Computed values

Compound	System	Theory	Remark	Result
amorphous SiO2 with 4.1 OH per nm²	reaction O-H* + O-La(C5H5)2* → (O)2La(C5H5)* + CpH (later ligand exchange; following O-H* + LaCp3 → O-La(C5H5)2* + CpH; the grafted La is bonded to one O and two OH of the surface), 1.45 nm² cell	transition-state theory on HSE06-D3(BJ)//r²SCAN+rVV10	r2SCAN+rVV10 missed its lab check on barriers; a higher saddle may lie on the way; one patch of a glass that a learned potential made	decimal log of the per-second rate constant for surmounting the reaction barrier at 100 °C 2.9; decimal log of the per-second rate constant for surmounting the reaction barrier at 200 °C 5.0; decimal log of the per-second rate constant for surmounting the reaction barrier at 300 °C 6.3; decimal log of the per-second rate constant for surmounting the reaction barrier at 400 °C 7.3
clean Si(001)-2×1	reaction Ge2H6(g) → Ge2H5* + H* (dissociative adsorption) at neighbouring atoms of two dimers in one row (bare Ge and bare Ge), 2.36 nm² cell	transition-state theory on r²SCAN+rVV10	this method missed its lab check on barriers	log₁₀ of the first-order rate constant for reaction from the adsorbed state, in s⁻¹, at 400 °C 9.1; log₁₀ of the first-order rate constant for reaction from the adsorbed state, in s⁻¹, at 600 °C 9.6
β-Si3N4(10-10) with 4.5 NH2 and 4.5 NH per nm²	reaction N-H* + WF6 → N-WF5* + HF (first ligand exchange), 1.32 nm² cell	transition-state theory on rev-vdW-DF2//r²SCAN+rVV10	r2SCAN+rVV10 missed its lab check on barriers; other bonds change too	log10 of the first-order rate constant in s⁻¹ for barrier crossing from the adsorbed state at 400 °C 7.9
β2(2×4) GaAs (001) slab with an otherwise bare surface	reaction AsH2C(CH3)3(g) + CH3* → AsHC(CH3)3* + CH4(g) (exchange with a surface group; the molecule's H atom bonds to the surface group's C atom, and the rest of the molecule stays on the surface) at a surface Ga atom at the trench's edge, a neighbouring As bears H, 2.55 nm² cell	transition-state theory on r²SCAN+rVV10	not checked against measurements	log₁₀ of the first-order rate constant for reaction from the adsorbed state, in s⁻¹, at 400 °C 1.5; log₁₀ of the first-order rate constant for reaction from the adsorbed state, in s⁻¹, at 550 °C 3.5; log₁₀ of the first-order rate constant for reaction from the adsorbed state, in s⁻¹, at 700 °C 4.9